Computed values

Task: estimate the r2SCAN result for MgHgSi2P4 [I-4].
Answer: longitudinal piezoelectric e constant maximised over direction 0.17 C/m2, highest longitudinal piezoelectric charge constant d 1.7 pC/N, largest shear component of the piezoelectric strain tensor 3.7 pC/N, magnitude of d_h 0.0 pC/N, maximum longitudinal g coefficient 14.7 mV m/N and maximum thickness-mode electromechanical coupling coefficient k_t² 0.2 %

Task: estimate the r2SCAN result for russellite Bi2O6W.
Answer: longitudinal piezoelectric e constant maximised over direction 4.29 C/m2, highest longitudinal piezoelectric charge constant d 47.0 pC/N, largest shear component of the piezoelectric strain tensor 83.7 pC/N, magnitude of d_h 46.1 pC/N, maximum longitudinal g coefficient 88.4 mV m/N and maximum thickness-mode electromechanical coupling coefficient k_t² 36.4 %

Q: What does r2SCAN give for orthorhombic yttrium aluminum sulfide Y3AlS6 [Cmc21]?
A: The longitudinal piezoelectric e constant maximised over direction is 0.07 C/m2, the highest longitudinal piezoelectric charge constant d is 1.2 pC/N, the largest shear component of the piezoelectric strain tensor is 2.7 pC/N, the magnitude of d_h is 1.4 pC/N, the maximum longitudinal g coefficient is 10.5 mV m/N and the maximum thickness-mode electromechanical coupling coefficient k_t² is 0.1 %.

Q: What does r2SCAN give for hexagonal B6BrCs3H12S4 [P63mc]?
A: The longitudinal piezoelectric e constant maximised over direction is 0.15 C/m2, the highest longitudinal piezoelectric charge constant d is 8.3 pC/N, the largest shear component of the piezoelectric strain tensor is 9.9 pC/N, the magnitude of d_h is 1.2 pC/N, the maximum longitudinal g coefficient is 172 mV m/N and the maximum thickness-mode electromechanical coupling coefficient k_t² is 1.9 %.

Task: estimate the r2SCAN result for orthorhombic GeLi2O3 [Cmc21].
Answer: longitudinal piezoelectric e constant maximised over direction 1.09 C/m2, highest longitudinal piezoelectric charge constant d 11.1 pC/N, largest shear component of the piezoelectric strain tensor 13.7 pC/N, magnitude of d_h 1.3 pC/N, maximum longitudinal g coefficient 136 mV m/N and maximum thickness-mode electromechanical coupling coefficient k_t² 11.4 %

Task: estimate the r2SCAN result for Ca3P4 [Fdd2].
Answer: longitudinal piezoelectric e constant maximised over direction 0.26 C/m2, highest longitudinal piezoelectric charge constant d 2.6 pC/N, largest shear component of the piezoelectric strain tensor 3.3 pC/N, magnitude of d_h 2.7 pC/N, maximum longitudinal g coefficient 20.4 mV m/N and maximum thickness-mode electromechanical coupling coefficient k_t² 0.5 %

Q: What does r2SCAN give for tetragonal scandium gallium molybdenum oxide ScGaMoO6 [P42nm]?
A: The longitudinal piezoelectric e constant maximised over direction is 1.43 C/m2, the highest longitudinal piezoelectric charge constant d is 7.3 pC/N, the largest shear component of the piezoelectric strain tensor is 16.8 pC/N, the magnitude of d_h is 4.3 pC/N, the maximum longitudinal g coefficient is 19.2 mV m/N and the maximum thickness-mode electromechanical coupling coefficient k_t² is 1.9 %.

Task: estimate the r2SCAN+U and HSE06 result for hexagonal silver copper iron oxide AgCuFe2O4 [P-6m2].
Answer: longitudinal piezoelectric e constant maximised over direction 0.00 C/m2, highest longitudinal piezoelectric charge constant d 0.0 pC/N, largest shear component of the piezoelectric strain tensor 0.0 pC/N, magnitude of d_h 0.0 pC/N, maximum longitudinal g coefficient 0.1 mV m/N and maximum thickness-mode electromechanical coupling coefficient k_t² 0.0 %

Task: estimate the r2SCAN result for trigonal zinc sulfide ZnS [P3m1].
Answer: longitudinal piezoelectric e constant maximised over direction 0.16 C/m2, highest longitudinal piezoelectric charge constant d 1.6 pC/N, largest shear component of the piezoelectric strain tensor 2.7 pC/N, magnitude of d_h 0.1 pC/N, maximum longitudinal g coefficient 20.9 mV m/N and maximum thickness-mode electromechanical coupling coefficient k_t² 0.2 %

Q: What does r2SCAN+U and HSE06 give for Co-Cl boracite (B7ClCo3O13) [R3c]?
A: The longitudinal piezoelectric e constant maximised over direction is 0.32 C/m2, the highest longitudinal piezoelectric charge constant d is 1.7 pC/N, the largest shear component of the piezoelectric strain tensor is 3.3 pC/N, the magnitude of d_h is 0.9 pC/N, the maximum longitudinal g coefficient is 24.5 mV m/N and the maximum thickness-mode electromechanical coupling coefficient k_t² is 0.7 %.

Q: What does r2SCAN+U and HSE06 give for rhombohedral manganese scandium titanium oxide MnSc2TiO6 [R3]?
A: The longitudinal piezoelectric e constant maximised over direction is 1.27 C/m2, the highest longitudinal piezoelectric charge constant d is 6.0 pC/N, the largest shear component of the piezoelectric strain tensor is 10.4 pC/N, the magnitude of d_h is 5.6 pC/N, the maximum longitudinal g coefficient is 31.0 mV m/N and the maximum thickness-mode electromechanical coupling coefficient k_t² is 3.2 %.

Q: What does r2SCAN give for Y2(CO3)3 [I213]?
A: The longitudinal piezoelectric e constant maximised over direction is 0.12 C/m2, the highest longitudinal piezoelectric charge constant d is 3.1 pC/N, the largest shear component of the piezoelectric strain tensor is 5.4 pC/N, the magnitude of d_h is 0.0 pC/N, the maximum longitudinal g coefficient is 47.7 mV m/N and the maximum thickness-mode electromechanical coupling coefficient k_t² is 0.2 %.

Q: What does r2SCAN give for RuSeS [P213]?
A: The longitudinal piezoelectric e constant maximised over direction is 0.04 C/m2, the highest longitudinal piezoelectric charge constant d is 0.2 pC/N, the largest shear component of the piezoelectric strain tensor is 0.4 pC/N, the magnitude of d_h is 0.0 pC/N, the maximum longitudinal g coefficient is 1.4 mV m/N and the maximum thickness-mode electromechanical coupling coefficient k_t² is 0.0 %.

Q: What does r2SCAN+rVV10 and r2SCAN give for GaAlTe3 [Cc]?
A: The longitudinal piezoelectric e constant maximised over direction is 0.15 C/m2, the highest longitudinal piezoelectric charge constant d is 2.6 pC/N, the largest shear component of the piezoelectric strain tensor is 6.6 pC/N, the magnitude of d_h is 2.0 pC/N, the maximum longitudinal g coefficient is 27.5 mV m/N and the maximum thickness-mode electromechanical coupling coefficient k_t² is 0.3 %.

Q: What does r2SCAN+U and HSE06 give for tetragonal calcium cobalt iron fluoride CaCoFeF6 [P42nm]?
A: The longitudinal piezoelectric e constant maximised over direction is 0.08 C/m2, the highest longitudinal piezoelectric charge constant d is 1.5 pC/N, the largest shear component of the piezoelectric strain tensor is 3.8 pC/N, the magnitude of d_h is 0.0 pC/N, the maximum longitudinal g coefficient is 23.4 mV m/N and the maximum thickness-mode electromechanical coupling coefficient k_t² is 0.1 %.

Q: What does r2SCAN give for half-Heusler PtSbY?
A: The longitudinal piezoelectric e constant maximised over direction is 0.41 C/m2, the highest longitudinal piezoelectric charge constant d is 3.9 pC/N, the largest shear component of the piezoelectric strain tensor is 6.7 pC/N, the magnitude of d_h is 0.0 pC/N, the maximum longitudinal g coefficient is 22.4 mV m/N and the maximum thickness-mode electromechanical coupling coefficient k_t² is 0.6 %.

Task: estimate the r2SCAN+rVV10 and r2SCAN result for In2S3 [Imm2].
Answer: longitudinal piezoelectric e constant maximised over direction 0.34 C/m2, highest longitudinal piezoelectric charge constant d 8.5 pC/N, largest shear component of the piezoelectric strain tensor 18.5 pC/N, magnitude of d_h 0.5 pC/N, maximum longitudinal g coefficient 108 mV m/N and maximum thickness-mode electromechanical coupling coefficient k_t² 2.8 %

Q: What does r2SCAN give for monoclinic AlAs3O9 [Cc]?
A: The longitudinal piezoelectric e constant maximised over direction is 0.18 C/m2, the highest longitudinal piezoelectric charge constant d is 1.9 pC/N, the largest shear component of the piezoelectric strain tensor is 3.4 pC/N, the magnitude of d_h is 0.3 pC/N, the maximum longitudinal g coefficient is 30.2 mV m/N and the maximum thickness-mode electromechanical coupling coefficient k_t² is 0.4 %.

Task: estimate the r2SCAN+rVV10 and r2SCAN result for cubic thallium tantalum selenide Tl3TaSe4 [I-43m].
Answer: longitudinal piezoelectric e constant maximised over direction 0.53 C/m2, magnitude of d_h 0.0 pC/N, maximum longitudinal g coefficient 328 mV m/N, maximum thickness-mode electromechanical coupling coefficient k_t² 5.5 %, highest e_31,f under substrate clamping 0.87 C/m2 and (e_31,f²/ε)_max 4.4 GPa

Task: estimate the r2SCAN+rVV10 and r2SCAN result for monoclinic SSe2 [P21].
Answer: longitudinal piezoelectric e constant maximised over direction 0.17 C/m2, highest longitudinal piezoelectric charge constant d 10.9 pC/N, largest shear component of the piezoelectric strain tensor 20.5 pC/N, magnitude of d_h 5.7 pC/N, maximum longitudinal g coefficient 154 mV m/N and maximum thickness-mode electromechanical coupling coefficient k_t² 2.0 %

Task: estimate the r2SCAN result for orthorhombic magnesium zinc fluoride MgZnF4 [Pnc2].
Answer: longitudinal piezoelectric e constant maximised over direction 0.14 C/m2, highest longitudinal piezoelectric charge constant d 1.5 pC/N, largest shear component of the piezoelectric strain tensor 2.7 pC/N, magnitude of d_h 0.2 pC/N, maximum longitudinal g coefficient 25.2 mV m/N and maximum thickness-mode electromechanical coupling coefficient k_t² 0.2 %

Task: estimate the r2SCAN result for monoclinic AsCdPSi [Cc].
Answer: longitudinal piezoelectric e constant maximised over direction 0.14 C/m2, highest longitudinal piezoelectric charge constant d 1.4 pC/N, largest shear component of the piezoelectric strain tensor 3.4 pC/N, magnitude of d_h 0.2 pC/N, maximum longitudinal g coefficient 12.0 mV m/N and maximum thickness-mode electromechanical coupling coefficient k_t² 0.1 %

Task: estimate the r2SCAN+rVV10 and r2SCAN result for orthorhombic yttrium gold telluride YAuTe2 [Ima2].
Answer: longitudinal piezoelectric e constant maximised over direction 0.25 C/m2, highest longitudinal piezoelectric charge constant d 2.7 pC/N, largest shear component of the piezoelectric strain tensor 6.5 pC/N, magnitude of d_h 3.9 pC/N, maximum longitudinal g coefficient 11.2 mV m/N and maximum thickness-mode electromechanical coupling coefficient k_t² 0.4 %

Task: estimate the r2SCAN result for cubic lanthanum copper antimonide La3Cu3Sb4 [I-43d].
Answer: longitudinal piezoelectric e constant maximised over direction 0.48 C/m2, highest longitudinal piezoelectric charge constant d 4.9 pC/N, largest shear component of the piezoelectric strain tensor 8.6 pC/N, magnitude of d_h 0.0 pC/N, maximum longitudinal g coefficient 20.0 mV m/N and maximum thickness-mode electromechanical coupling coefficient k_t² 0.7 %

Task: estimate the r2SCAN result for Ba2LaInO5 [Cmc21].
Answer: longitudinal piezoelectric e constant maximised over direction 0.17 C/m2, highest longitudinal piezoelectric charge constant d 1.8 pC/N, largest shear component of the piezoelectric strain tensor 5.5 pC/N, magnitude of d_h 1.5 pC/N, maximum longitudinal g coefficient 9.9 mV m/N and maximum thickness-mode electromechanical coupling coefficient k_t² 0.2 %

Task: estimate the r2SCAN result for orthorhombic BeN2Si.
Answer: longitudinal piezoelectric e constant maximised over direction 0.39 C/m2, highest longitudinal piezoelectric charge constant d 0.8 pC/N, largest shear component of the piezoelectric strain tensor 0.9 pC/N, magnitude of d_h 0.1 pC/N, maximum longitudinal g coefficient 10.1 mV m/N and maximum thickness-mode electromechanical coupling coefficient k_t² 0.3 %

Task: estimate the r2SCAN result for monoclinic BiP2S6Tl [P21].
Answer: longitudinal piezoelectric e constant maximised over direction 1.13 C/m2, highest longitudinal piezoelectric charge constant d 74.7 pC/N, largest shear component of the piezoelectric strain tensor 85.1 pC/N, magnitude of d_h 49.8 pC/N, maximum longitudinal g coefficient 289 mV m/N and maximum thickness-mode electromechanical coupling coefficient k_t² 26.1 %

Task: estimate the r2SCAN result for Y3InO6 [Cmc21].
Answer: longitudinal piezoelectric e constant maximised over direction 1.01 C/m2, highest longitudinal piezoelectric charge constant d 7.6 pC/N, largest shear component of the piezoelectric strain tensor 12.1 pC/N, magnitude of d_h 4.4 pC/N, maximum longitudinal g coefficient 51.3 mV m/N and maximum thickness-mode electromechanical coupling coefficient k_t² 3.4 %

Task: estimate the r2SCAN result for monoclinic Ga2SSe2 [Cc].
Answer: longitudinal piezoelectric e constant maximised over direction 0.27 C/m2, highest longitudinal piezoelectric charge constant d 4.9 pC/N, largest shear component of the piezoelectric strain tensor 9.0 pC/N, magnitude of d_h 4.7 pC/N, maximum longitudinal g coefficient 46.3 mV m/N and maximum thickness-mode electromechanical coupling coefficient k_t² 0.7 %

Task: estimate the r2SCAN+rVV10 and r2SCAN result for Sr2YAlTe5 [Cmc21].
Answer: longitudinal piezoelectric e constant maximised over direction 0.10 C/m2, highest longitudinal piezoelectric charge constant d 5.3 pC/N, largest shear component of the piezoelectric strain tensor 9.8 pC/N, magnitude of d_h 3.3 pC/N, maximum longitudinal g coefficient 40.3 mV m/N and maximum thickness-mode electromechanical coupling coefficient k_t² 0.1 %

Q: What does r2SCAN+rVV10 and r2SCAN give for triclinic GeSeTe [P1]?
A: The longitudinal piezoelectric e constant maximised over direction is 0.57 C/m2, the highest longitudinal piezoelectric charge constant d is 23.0 pC/N, the largest shear component of the piezoelectric strain tensor is 37.6 pC/N, the magnitude of d_h is 28.7 pC/N, the maximum longitudinal g coefficient is 195 mV m/N and the maximum thickness-mode electromechanical coupling coefficient k_t² is 12.4 %.

Task: estimate the r2SCAN result for ZnTiAs2O6 [Cm].
Answer: longitudinal piezoelectric e constant maximised over direction 1.40 C/m2, highest longitudinal piezoelectric charge constant d 37.0 pC/N, largest shear component of the piezoelectric strain tensor 77.4 pC/N, magnitude of d_h 14.1 pC/N, maximum longitudinal g coefficient 262 mV m/N and maximum thickness-mode electromechanical coupling coefficient k_t² 17.6 %